Calculated properties

Within DFT-r2SCAN, the (110) surface of vanadium oxide (VO2) [I4/m] (14.1-Å-thick slab) is found to have a DOS within ~0.2 eV of EF of 0.312 states/eV per atom, a spin polarization near the Fermi level of 100 % and a largest on-site spin moment of 1.023 μB.
Within HSEsol, intermetallic MoCo5 (10-10) [P-62m] (11.3-Å-thick slab) is found to have a DOS within ~0.2 eV of EF of 0.370 states/eV per atom, a spin polarization near the Fermi level of 7.82 % and a largest on-site spin moment of 2.084 μB.
The (11-20) surface of RuCo2Ni2Al5 [Cm] (6.1 Å film) was studied in DFT-PBEsol, where its DOS within ~0.2 eV of EF equals 0.666 states/eV per atom and its largest on-site spin moment equals 0.000 μB.
Within r2SCAN+rVV10, Y2Cr2CSi2 [C2/m] is found to have a DOS within ~0.2 eV of EF of 0.362 states/eV per atom.
Within DFT-r2SCAN, intermetallic TiIrAu (100) [C2/m] (4.4-Å-thick slab) (remark: doubtful) is found to have a DOS within ~0.2 eV of EF of 0.551 states/eV per atom.
Within DFT-r2SCAN, the (100) surface of cobalt germanide (CoGe) [Pnma] (8.0-Å-thick slab) (remark: doubtful: the cells may be in different spin or electronic states, so their differences needn't come from the stated change) is found to have a DOS within ~0.2 eV of EF of 0.496 states/eV per atom.
Within DFT-r2SCAN, Zr2VCN2 [Imm2] is found to have a DOS within ~0.2 eV of EF of 0.488 states/eV per atom.
Within optB88-vdW, the (100) surface of hafnium palladium germanide (Hf2PdGe2) [P4/mbm] (9.8-Å-thick slab) is found to have a DOS within ~0.2 eV of EF of 0.613 states/eV per atom.